Calculated properties

We ran MS0 on N_O in HfO2 (space group Pbcn) (1 in every 16 substituted) and found that its net μ_spin per cell is 1 μB and its maximum site-projected spin moment is 0.538 μB.
When RhWO5 (space group Pmma) is calculated with r2SCAN, the electronic density of states near the Fermi level (within about 0.4 eV) is 0.257 states/eV per atom, the spin polarization around the Fermi energy is 14.21 % and the maximum site-projected spin moment is 0.359 μB.
When Cd_Ag (2-fold site) in AgSbS2 (space group P-1) (1 in every 8 substituted) is calculated with PBEsol, the calculated widest gap in the density of states around EF is 0.796 eV and the calculated energy separation between the highest filled and lowest empty states is 0.000 eV. Experiment gives undoped AgSbS2 (phase not stated) a band gap of 1.72 eV.
When As9SeS5 (space group Cm) is calculated with rev-vdW-DF2, the electronic density of states near the Fermi level (within about 0.4 eV) is 0.397 states/eV per atom.
We ran LDA on CdI2-type CaI2 and found that its effective mass of electrons is 0.72 m_0.
We ran PBEsol on a (0 1 0)-oriented surface of MgPdGa (space group Pnma) (8.3-Å-thick slab) and found that its E_vac − EF is 4.20 eV.
We ran PBEsol on a (1 1 0)-oriented surface of Cr8Ru (space group I4/mmm) (6.0-Å-thick slab) (remark: doubtful) and found that its average nearest-neighbor distance is 2.413 Å, its film thickness t from the outermost nuclear positions is 4.179 Å and its shortest interatomic contact is 2.390 Å.
We ran r2SCAN on Ru substituting for Mg in antifluorite Mg2Ge (space group Fm-3m) (1 in 32) and found that its unit-cell parameter a is 6.346 Å, its average distance from the impurity site to the 4 nearest atoms is 2.678 Å and its per-atom volume change ΔV/V0 is -0.973 %.